Calculated properties

| formula | symmetry | case | functional | remark | ²⁵Mg isotropic hyperfine coupling constant [MHz] | b(²⁵Mg) = (A∥ − a)/2 [MHz] |
|---|---|---|---|---|---|---|
| HfO2 (hafnium dioxide) | Pca2_1 | Mg-on-Hf substitution, charge -1, spin 1/2, about C1 symmetry, nucleus: Mg with 6 O at 2.10 to 2.22 Å, part of the defect, 2.11 Å from the atom with the most spin | PBEsol on HSE06 geometries | this charge is never the stable one; the electron may be partly the host's own; the isotropic part lacks core polarization | 2.47 | -0.17 |
| alpha-aluminium oxide | R-3c | pair made of a Mg-on-Al substitution and a Cu interstitial, charge +1, spin 1/2, about C1 symmetry, nucleus: Mg with 6 O at 1.91 to 2.08 Å and 1 Cu at 2.20 Å, part of the defect, 2.2 Å from the atom with the most spin | HSE06 | the isotropic part lacks core polarization | 1.37 | -0.23 |
| wurtzite zinc monoxide | - | pair made of an Ag-on-Zn substitution and a Mg-on-Zn substitution, charge +1, spin 1, about C1 symmetry, nucleus: Mg with 4 O at 1.93 to 1.96 Å, part of the defect, 3.35 Å from the atom with the most spin | HSE06 | the isotropic part lacks core polarization | 0.40 | -0.09 |
| rock salt magnesium monoxide | - | Li-on-Mg substitution, charge 0, spin 1/2, about C4v symmetry, nucleus: Mg with 6 O at 2.06 to 2.14 Å, 2.14 Å from the atom with the most spin, mean of 4 alike | PBEsol on HSE06 geometries | HSE06, which gave the structure, may spread the hole too far; the isotropic part lacks core polarization | 1.57 | -0.06 |
| zinc blende indium monophosphide | - | pair made of a Mg-on-In substitution and the P vacancy, charge +1, spin 1/2, about C3v symmetry, nucleus: Mg with 3 P at 2.46 Å, part of the defect, 4.65 Å from the atom with the most spin | HSE06 | this charge is never the stable one; the isotropic part lacks core polarization | 0.15 | -0.30 |
| bixbyite indium sesquioxide | Ia-3 | pair made of a Mg-on-In substitution and a Mg-on-In substitution, charge -1, spin 1/2, on the In site with 6 O at a mean 2.18 Å and the In site with 6 O at a mean 2.19 Å, about C1 symmetry, nucleus: Mg with 6 O at 2.10 to 2.18 Å, part of the defect, 2.1 Å from the atom with the most spin | DD-PBE0 on HSE06 geometries | this charge is never the stable one; the isotropic part lacks core polarization | 3.41 | -0.25 |
| wurtzite AlN | P63mc | Mg on Al's site next to Mg on Al's site, charge +1, spin 3/2, about C1 symmetry, nucleus: Mg with 4 N at 1.97 to 2.12 Å, part of the defect, 2.09 Å from the atom with the most spin | r2SCAN on HSE06 geometries | the isotropic part lacks core polarization | 4.62 | 0.68 |
| h-boron nitride | - | pair made of a C-on-B substitution and a Mg-on-B substitution, at the measured lattice, charge +1, spin 1/2, about C1 symmetry, nucleus: Mg with 4 N at 1.94 to 2.14 Å, part of the defect, 1.97 Å from the atom with the most spin | r2SCAN on HSE06 geometries | the isotropic part lacks core polarization | 6.84 | -0.70 |